Computed values

[r2SCAN] RhAl (space group Pm-3m), Mg diffusion via vacancies, Al-site substitutional–vacancy pair, vacancy also on the Al site: Bader atomic charge of magnesium in the transition-state configuration = 1.61 e, magnetic moment of Mg at the transition state = 0 μ_B, relaxation volume ΔV_rel at the transition state = 2.8 Å3, closest Mg-Rh contact in the saddle-point configuration = 2.61 Å, closest Mg-Al contact in the saddle-point configuration = 2.95 Å
[r2SCAN] rocksalt MgO, vanadium on the Mg site, charge +3, atom: Mg with 6 O at 2.04 to 2.16 Å, 3.0 Å from the defect: Mg Bader charge q (ground state) = 1.67 e, change in Mg Bader charge relative to the perfect crystal = 0.00 e
[r2SCAN] ScAl (space group Pm-3m), Mg migration by the vacancy mechanism, on Sc's site, paired with a vacancy of Sc: QTAIM charge of Mg in the ground-state configuration = 1.52 e, local magnetic moment on Mg in the most stable configuration = 0 μ_B, relaxation volume Ω_rel of the lowest-energy state = -12.4 Å3, nearest magnesium-aluminum separation in the lowest-energy state = 2.86 Å, nearest magnesium-scandium separation in the lowest-energy state = 3.25 Å
[r²SCAN on r²SCAN+rVV10 geometries] (101)-oriented α-cristobalite SiO2 with a single-silanol surface concentration of 4.9 × 10¹⁴ cm⁻², Mg atom (bonded to 4 N, and to O of the surface) of intact adsorbed bis(N,N'-diisopropylacetamidinato)magnesium, coverage = 0.61/nm2 (remark: at best metastable, as a reacted form is lower): ground-state QTAIM charge of Mg = 1.67 e, Bader charge of Mg with the core hole (hole charge included) = 2.21 e, number of electrons gained by the adsorbate on core-hole formation from Bader analysis, which overestimates the charge transfer = 0.10
[r2SCAN] an extra Mg atom in amorphous Ru80P20, relaxed from the largest voids, mean over sites (remark: a learned potential made the glass): Bader partial charge of magnesium at rest, not at the saddle point = 1.60 e, V_Bader(Mg) at the energy minimum = 4.7 Å3, local magnetic moment of Mg in the relaxed position = 0 μ_B, d_min(Mg–X) at rest, X = any neighbouring atom = 2.49 Å